{"formula": "BaSrAsBr", "sg": "R3m", "xc": "r²SCAN", "calculated min. direct gap [eV]": 1.851}
{"formula": "triclinic VNb5Hf2S12", "sg": "No. 1", "xc": "r²SCAN", "mean atomic volume [Å³ per atom]": 21.1}